Simulation summary

Calculations on orthorhombic ZrSe₂ (Pnma, no. 62) with DFT (PBEsol) yield a density of 6.862 g cm⁻³, an avg. NN distance rNN of 2.762 Å, a lattice parameter along the a axis of 7.269 Å, a b-axis lattice constant of 3.834 Å, a unit cell dimension c of 8.655 Å and an average of the 9 shortest interatomic distances from the Zr site of 2.865 Å. As measured, ZrSe2 (hexagonal, P-3m1) has a density of 5.48 g/cm³.
With LAK, we obtain for orthorhombic TiMo₂B₄ (Immm, no. 71) a near-Fermi-level density of states (DOS, window half-width ≈ 0.2 eV) of 0.354 states/eV per atom.
With hybrid DFT (HSE06), we obtain for Ta₂GaC MAX phase (P6₃/mmc, no. 194) (uniaxial strain ε = -1.2% along [11̄00]) a calculated bandgap energy of 0.00 eV.
With r2SCAN+rVV10, we obtain for SnSeS4 (P2/m) (at 8 GPa) (remark: without LO-TO splitting) an ω_max(Γ) of 367 cm⁻¹.